Computed values

compound  space group  case  theory  remark  result  experimental value
Mo2SSeTe2  Cm  sheet, 3 layers  rVV10  doubtful  ionization potential 5.1 eV  -
Ce₂Co₃IrB₄C₂  C222, #21  -  r²SCAN  -  mean distance from Co to its 4 nearest neighbours 2.076 Å  -
InAl2PSb2  P3m1  -  HSE06  -  theoretical widest gap near the Fermi level 0.427 eV; theoretical gap between filled and empty levels 0.427 eV  -
Tl4ZrSe4  C2/m  sheet, 1 layer  TM  doubtful: it includes the strain energy of another functional's geometry  formation energy -0.6 eV per atom  -
MgAgInSe₃  Cm, #8  -  TASK  doubtful  hole mass (harmonic mean over directions) 0.930 m_e  -
ScMnFe₂C  P4/mmm, #123  neutral antisite scandium on the iron sublattice (ScFe), 40-atom supercell  r²SCAN  -  density of states within about 0.4 eV of the Fermi level 0.399 states/eV per atom; net spin moment of the cell 0.005 μB; largest spin moment on one atom 2.519 μB  -
ZrSiO₄  I4₁/amd, #141  tungsten atom occupying a zirconium lattice site (WZr), 1-in-8 replacement  TASK  -  theoretical widest gap near the Fermi level 2.985 eV  undoped ZrSiO4 (body-centred tetragonal, I41/amd): band gap = 6.5 eV (approximate)
Ta10AlZn  C2/m  -  r²SCAN  -  density of states within about 0.4 eV of the Fermi level 0.931 states/eV per atom; energy of mixing from Ta5Al and Ta5Zn in the Cmmm structure -1.810 meV/atom  -
Ga4AlSb5  I-4  (100) surface, 14.5 Å film  HSE06  -  theoretical band gap 1.1 eV  Al0.2Ga0.8Sb (alloy, F-43m): band gap = 0.94 eV (300 K, cast ingot, p-type 8.6e17 to 2.8e18 cm-3, optical)
LaAuAgGe₂  I4̄m2, #119  -  PBEsol  -  density of states within about 0.4 eV of the Fermi level 0.270 states/eV per atom; shear modulus (Hill average) 46.16 GPa; Young's modulus (Hill average) 120.0 GPa; elastic constant C11 157.9 GPa; elastic constant C12 52.52 GPa; elastic constant C13 81.45 GPa  -
HfCuZn(112̄0) slab  P6̄m2, #187  thickness t = 6.4 Å  MACE-MPA-0 (machine-learned potential)  -  surface energy 1.5 J/m²  -
BaY3Ru  -  (001) film, about 13 Å thick (on the ordered crystal's own axes), with Sr for the outermost Ba  PBEsol  -  net magnetic moment 0.1 μB per atom  -
LiSb₃O₈  P2₁/c, #14  magnesium atom occupying a lithium lattice site (MgLi), 1-in-4 replacement  HSE06  doubtful: it includes the strain energy of another functional's geometry  substitution energy -1.1 eV  -
CaRu₂O₆(112̄0) slab  P3̄1m, #162  thickness t = 10.4 Å  PBEsol  -  theoretical band gap 0.2 eV  -
Mo₆Ag(0 1 0) slab  Fmmm, #69  thickness t = 10.9 Å  EAM (force field)  -  surface energy 1.9 J/m²  -
Ag2AuVS4  I-42m  -  OFR2  -  density of states within about 0.2 eV of the Fermi level 0.161 states/eV per atom  -
CoPt₃Ni₄  P4/mmm, #123  -  SevenNet-l3i5 (machine-learned potential)  -  elastic constant C44 117.7 GPa; Poisson's ratio (Hill average) 0.345  -
InGaSSe  P3m1, #156  free-standing 2D crystal, layer count 2  HSE06+D3  -  mean distance to the nearest neighbour 2.496 Å; height between the outermost atoms 13.30 Å; mean spacing of the layers 8.328 Å  -
PdNiF6  R-3  (11-20) surface, 7.4 Å film  HSE06  -  ionization potential 10.2 eV  -
ZrNb₂VN₄(1 0 0) slab  Imm2, #44  thickness t = 7.4 Å  r²SCAN  -  work function 3.8 eV  -
Y₃PtPd₂Sn₃(101̄0) slab  P6̄2m, #189  thickness t = 19.3 Å  HSEsol  -  density of states within about 0.2 eV of the Fermi level 0.382 states/eV per atom  -
BaSrCdHg3  R3m  -  PBEsol  -  density of states within about 0.4 eV of the Fermi level 0.658 states/eV per atom; energy of mixing from BaSrHg4 and BaSrCd4 in the F-43m structure -11.66 meV/atom  -
HfFeIrGa(1 1 0) slab  F4̄3m, #216  thickness t = 4.3 Å  r2SCAN+SOC  -  work function 4.2 eV  -
Mn₄Co₈ZnIn₃  Pm3̄m, #221  -  MACE-MPA-0 (machine-learned potential)  -  bulk modulus 143 GPa  -
YHfIr₂  P4/mmm, #123  -  vdW-DF2  -  lowest optical phonon at the zone centre (negative if imaginary) 68.58 cm⁻¹  -
Co₇Cu  Fm3̄m, #225  neutral antisite cobalt on the copper sublattice (CoCu), 32-atom supercell  mBEEF  -  density of states within about 0.4 eV of the Fermi level 0.775 states/eV per atom; spin polarisation near the Fermi level -66.97 %; net spin moment of the cell 51.87 μB; largest spin moment on one atom 1.848 μB  -
SrCaMgP₂  Cmc2₁, #36  -  PBEsol  -  elastic Debye temperature 376.2 K  -
Ca₂MnO₄  -  slab model of the (010) surface, ~14 Å thick, indexed on the ordered crystal's axes  PBEsol+U  -  net magnetic moment 0.4 μB per atom  -
Cu2GaAlTe4  I-42m  Mn substituting for Cu, 1 in 8  r²SCAN  doubtful: the moment doesn't fit the electron count, so bands are partly filled on this k-mesh  net spin moment of the cell 4.75 μB; largest spin moment on one atom 4.422 μB  -
HgGePAs  Cc  -  MACE-MPA-0 (machine-learned potential)  -  bulk modulus 56 GPa  -
NaRhS2  P-3m1  -  BEEF-vdW  -  volume 18 Å³ per atom  -
ZrIrAlGa  Cmc2₁, #36  -  BLYP  -  density of states within about 0.4 eV of the Fermi level 0.516 states/eV per atom  -